{"compound": "adsorbate-free Mo (110) facet", "system": "surface Mo atom (bonded to 10 Mo, and to Si and I of the adsorbate; 0.1 Å above the adsorbate-free surface's top heavy atom; one of 3 alike) beside reacted SiI4 (split into Si (on Mo) and 4 × I (on Mo)), coverage 0.89 per nm²", "method": "PBEsol ΔSCF on r²SCAN+rVV10 geometries", "remark": "its lab check passed, but had no case like this; other products may be lower", "Mo 3d5/2 BE (vs. EF, one-point calibration to experiment) [eV]": 227.75, "Mo 3d5/2 binding energy shift relative to the substrate peak [eV]": -0.15}